First-principles data

HSE gives SnAsSe (Pnna, orthorhombic) (at the lattice parameters of GeAsSe) a computed band-gap energy of 1.7 eV.

GGA-PBEsol gives Mn2HfPb3O9 (P-3m1, trigonal) a formation enthalpy of -1.9 eV atom⁻¹.

r²SCAN gives Cu2Y2S (P-6m2, hexagonal) a volume of 20 Å³ per atom.

GGA-PBEsol predicts that SnCu5 (Cmmm, orthorhombic) (at 12 gigapascals) has a density of states within about 0.2 eV of the Fermi energy of 0.272 states/eV per atom.

r2SCAN+rVV10 predicts that Hf2ZrSe3Te3 (P3m1) has a formation enthalpy of -1.3 eV atom⁻¹.

r2SCAN+SOC gives Au2Pt9Mn (P4/mmm, tetragonal) ((100)-plane biaxial strain: +1.5%) a total magnetic moment per atom of 0.4 μB/atom.

GGA-PBEsol gives SnInCo (F-43m, cubic) a volume of 19 Å³ per atom.

optB88-vdW predicts that sulfur (S) (I4/mmm, tetragonal) has a computed band-gap energy of 0.0 eV. Experimentally, S (Fddd) has a band gap of 2.6 eV (300 K).

GGA-PBEsol gives WSc6O12 (R-3, rhombohedral) ((0001)-plane biaxial strain: +1.2%) a strain energy E_s of 2.804 meV per atom and an avg. in-plane stress (+ = tension) of 3.588 GPa.

HSE gives LiCd2GaSe3S (Cm) (Cm order with 50% unlike pairs) a crystal density of 4.706 g/cm3, an avg. NN distance r_NN of 2.438 Å, a lattice parameter a of 11.96 Å, a unit-cell edge length b of 8.121 Å, a c-axis lattice parameter of 8.290 Å and an interaxial angle β in the conventional cell of 90.21 degrees.

PBEsol0 gives SnHgCuAgTe4 (I-4, tetragonal) a computed E_g^dir of 0.752 eV.

rVV10 predicts that HgMoO4 (C2/c) (on the lattice of MnMoO4) has an avg. NN distance r_NN of 1.861 Å and a mean Hg-site bond distance (CN = 4) of 2.291 Å.